When RbLiCdSe2 [I-4m2] is calculated with PET-MAD-S 1.6+D3(BJ) (machine-learned potential), the shear modulus (Hill average) is 14.51 GPa, the Young's modulus (Hill average) is 36.57 GPa, the elastic constant C11 is 59.16 GPa, the elastic constant C12 is 8.70 GPa, the elastic constant C13 is 12.78 GPa and the elastic constant C33 is 43.39 GPa.
We ran vdW-DF-cx on ScPdP [F-43m] and found that its bulk modulus is 129 GPa.
When Ge3Si [R3m] is calculated with DFT (LDA), the calculated smallest direct gap is 0.544 eV.
We ran PET-OMAD-S (machine-learned potential) on CaMg2NP [P4/mmm] and found that its shear modulus (Hill average) is 65.53 GPa, its Young's modulus (Hill average) is 155.2 GPa, its elastic constant C11 is 170.9 GPa, its elastic constant C12 is 62.00 GPa, its elastic constant C13 is 25.49 GPa and its elastic constant C33 is 171.6 GPa.
We ran DFT-PBEsol on MgLuNO [Pmma] (remark: without LO-TO splitting) and found that its top optical phonon is 535 cm⁻¹.
When LaCo2As2 [Fmmm] is calculated with DFT-PBEsol, the density of states within about 0.4 eV of the Fermi level is 0.695 states/eV per atom, the spin polarisation near the Fermi level is -7.81 % and the largest spin moment on one atom is 0.788 μB.
We ran PET-OMat-S (machine-learned potential) on Rb2KInI2Br2 [P2/m] and found that its volume is 44.9 Å³ per atom.
We ran PBEsol+D3 on RbCsTe [P4/nmm] and found that its calculated band gap is 1.60 eV.